r2SCAN+rVV10 gives elpasolite YNaCs2Cl6 a bulk elastic modulus of 25 GPa.

r2SCAN+rVV10 predicts that monoclinic K2TeBr6 has a bulk elastic modulus of 15 GPa.

r2SCAN+rVV10 gives a trigonal Zn3Te2S(01-14) slab [#156] a surface energy of 0.42 J m⁻².

r²SCAN gives the (031) surface of ScTcGa [Imma] a surface energy of 1.81 J m⁻².

HSE predicts that Ba4MgSi2N6 [Fddd] has a calculated energy gap of 2.57 eV.

HSE06, with r2SCAN's spin-orbit correction gives rhombohedral AlCdAsSe [#160] a calculated absorber band gap in the cell of 1.84 eV.

r²SCAN predicts that the (110) surface of Y2Ru [I4/mcm] has a work function Φ of 2.80 eV.

r²SCAN gives a hexagonal ZnGdGe(10-13) slab [#194] a surface energy of 1.30 J m⁻².

r²SCAN gives the (10-11) surface of Na2Se [P63/mmc] (remark: perhaps lowered by a distortion) a surface energy of 0.32 J m⁻².

a photovoltaic cell's simulation (drift-diffusion, with HSE06's gap and AMSET on r2SCAN's bands) gives orthorhombic ScAsTe [#62] a laser power converter efficiency at a wavelength of 520 nm of 1.43 %, a fill factor under 520 nm laser illumination of 39 %, a short-circuit responsivity under a 520 nm laser of 419 mA/W and a Voc (520 nm laser) of 0.09 V.

r2SCAN+rVV10 predicts that monoclinic HgGeS [#11] has a magnetic moment of 0.00 μB per atom.

r²SCAN predicts that cubic VBaO3 [#221] has an average volume per atom of 12.2 Å³/atom.